With PET-OMAD-S (machine-learned potential), we obtain for monoclinic CdCu₅As₂S₆Se₂ (space group Pm) (widely separated impurity pair) an interaction energy of the pair (negative for attraction) of -0.018 eV.

Calculations on the (010) surface plane of rhombohedral ordered Hg₀.₄Zn₀.₆Se₀.₈Te₀.₂ (space group R3m) (film 6.3 angstroms in thickness) with HSE03 yield a theoretical smallest direct gap of 1.788 eV.

With DFT-HSE06, we obtain for substitutional Bi on the Pb site in tetragonal Sr₄PbO₅ (space group I4) (on 1 of 4 sublattice sites) a theoretical widest gap near the Fermi level of 2.406 eV and a theoretical gap between filled and empty levels of 0.000 eV.

Calculations on the neutral Rh vacancy in rhombohedral Ca₂RhAl₃ (space group R3̄m) (24-atom supercell) with rev-vdW-DF2 yield a density of states within about 0.4 eV of the Fermi level of 0.527 states/eV per atom.